Formula; Space group; System; Functional; Result
ordered Al₀.₂₅In₀.₇₅P; P4̄3m, #215; -; DFT (PBEsol); "theoretical density 4.279 g/cm^3; nearest-neighbor distance averaged over all atoms 2.445 Å; lattice parameter a 5.771 Å; average distance from In to its 4 nearest neighbors 2.538 Å; average distance from Al to its 4 nearest neighbors 2.389 Å"
(112̄0)-oriented LiMoC₂ surface; R3̄m, #166; 6.1 Å thick; DFT (PBEsol); E_surf 1.19 J m⁻²
Hf₂CN; Pmmn, #59; -; MACE-MPA-0 (machine-learned potential); average volume per atom 12.0 Å^3/atom
tantalum(III) nitride; -; film, in (101̄0) orientation,, ~7 Å thick; DFT-LDA; E_vac − EF 4.55 eV
(112̄0)-oriented InGa₂Sb₂As surface; P3m1, #156; 8.6 Å thick; DFT (PBEsol); ionization energy 4.67 eV
ordered Hf₀.₂₅Zr₀.₇₅O₂; Pmm2, #25; Nb_Zr center (site 2 of 2), sublattice concentration 1/6; DFT (PBEsol); "calculated widest gap in the density of states around EF 3.387 eV; calculated HOMO-LUMO gap 0.000 eV"
TiGeO4; Immm; -; MACE-MPA-0 (machine-learned potential); ΔHf -2.39 eV atom⁻¹
MnP-type PdGe; Pnma; (001) surface, 12.7 Å film; DFT (PBE); E_surf 1.18 J m⁻²